Simulation summary

WC predicts that RbKH2 (P4/mmm) has a harmonic mean of the directional hole effective masses of 0.928 m_e. DFT (PBEsol) predicts that CdZn$_{3}$O$_{4}$ (#1) (P1 ordering, 42% unlike pairs) has a mean atomic volume of 12.9 Å³/atom.